Simulation summary

| formula | case | functional | result |
|---|---|---|---|
| activated complex of the insertion MoO2I2(g) + SiCl2(g) → MoO2(SiCl2I)I(g) | singlet pathway, elementary step 2 of 2 | ωB97X-D3(BJ) | Mo–I distance (bond broken in the reaction) 3.22 angstrom; Mo–I Mayer BO (bond cleaved in the reaction) 0.31; Mo–Si separation for the bond created by the reaction 2.50 angstrom; Mo–Si Mayer BO (bond made in the reaction) 0.89; Si–I separation for the bond created by the reaction 2.44 angstrom; Si–I Mayer BO (bond made in the reaction) 1.06 |
| gaseous MoO2I | - | PBE0-D3(BJ) | Mo-I bond length (central atom to ligand) 2.606 angstrom; Mo-O bond length (central atom to ligand) 1.671 angstrom; IAO charge on the central Mo 1.32 e; Bader charge on the central Mo 2.02 e |